{"formula": "Ne + Os system (two neutral atoms in free space)", "case": "lowest electronic state found, spin-unrestricted", "xc": "scalar-relativistic r²SCAN", "expectation value of S² (0.6 Å apart)": 2.09, "expectation value of S² (0.7 Å apart)": 2.05, "expectation value of S² (0.8 Å apart)": 2.02, "expectation value of S² (0.9 Å apart)": 2.01, "expectation value of S² (1 Å apart)": 2.03, "expectation value of S² (1.1 Å apart)": 2.03}
{"formula": "clean GaN (10-10) facet", "case": "reaction AsH3(g) → AsH2* + H* (dissociative adsorption; AsH2 goes to the Ga atom and H to the N atom) at two bonded surface atoms (bare Ga and bare N), 1.32 nm² cell", "xc": "transition-state theory on r²SCAN+rVV10", "remark": "this method missed its lab check on barriers; a higher saddle may lie on the way", "log10 of the rate of crossing the barrier in s⁻¹ (from the gas at 1 Torr, per free site, 700 °C)": 3.4, "log10 of the rate of crossing the barrier in s⁻¹ (from the gas at 1 Torr, per free site, 900 °C)": 3.4, "log10 of the rate of crossing the barrier in s⁻¹ (from the gas at 1 Torr, per free site, 1100 °C)": 3.4, "log10 of the rate constant of crossing the barrier in s⁻¹ (from the adsorbed state, 700 °C)": 9.6, "log10 of the rate constant of crossing the barrier in s⁻¹ (from the adsorbed state, 900 °C)": 10.2, "log10 of the rate constant of crossing the barrier in s⁻¹ (from the adsorbed state, 1100 °C)": 10.7}